Crystal; Symmetry; Case; Functional; Remark; Result
hexagonal ScRh6As4; P-6m2; -; r2SCAN; -; "a-axis length 7.208 Å; lattice parameter c 3.721 Å"
tetragonal CaMgZn2Al; I-4m2; -; SevenNet-l3i5 (machine-learned potential); -; "elastic stiffness coefficient c44 22.62 GPa; Poisson's ratio (Hill) 0.331"
Mg5Zn2In; Fmmm; -; HSE06; -; DOS near EF (about ±0.4 eV) 0.329 states/eV per atom
CdGa2GeO6; C2/c; (001) surface, 10.5 Å film; vdW-DF2; doubtful: it includes the strain energy of another functional's geometry; surface energy σ 0.79 J m-2
orthorhombic Pd2Au2Zn; Fmmm; -; r2SCAN; -; calculated band gap 0.00 eV
monoclinic ordered MoS0.5SeTe0.5; Cm; isolated sheet, 2-layer-thick film; HSE06+D3; -; "mean nearest-neighbor separation 2.473 Å; separation of the outermost nuclei along the surface normal 10.35 Å; average spacing between adjacent layers 6.781 Å"
monoclinic NiAu5In4(110) surface; C2/m; 11.8-Å-thick slab; HSE06; -; vacuum work function 4.24 eV
orthorhombic TaPd2(100) surface; Immm; 7.1-Å-thick slab; HISS+SOC; -; vacuum work function 4.48 eV